First-principles data

With r2SCAN, we obtain for BeTe in F-43m (in tension along [111], other stresses relaxed) (remark: this method missed its lab check) an ideal tensile strength (first peak of the true stress) of 9.76 GPa and a ratio of the ideal strength to the Young's modulus of 0.081. Calculations on CuBe in Pm-3m (tensile loading in the [110] direction, uniaxial stress state) with RPBE (remark: the same calculation in r2SCAN missed its lab check; in r2SCAN an instability sets in before the peak) yield an ideal tensile strength (first peak of the true stress) of 25.7 GPa. With r2SCAN, we obtain for Si in P63/mmc (hexagonal-diamond structure, in tension along [0001], other stresses relaxed) (remark: this method missed its lab check) an ideal tensile strength (first peak of the true stress) of 21.4 GPa and a ratio of the ideal strength to the Young's modulus of 0.098. Calculations on an ordered alloy with B on 1 of 8 Ga sites in GaN in P63mc (wurtzite structure, neutral Ga7BN8 cell of symmetry P3m1, in tension along [0001], other stresses relaxed) with r2SCAN (remark: not checked against measurements; earlier instabilities weren't tested) yield an ideal tensile strength (first peak of the true stress) of 26.0 GPa, an engineering tensile strain at the peak stress of 8.1 % and a change in the ideal tensile strength from the pure host's of -24.8 %.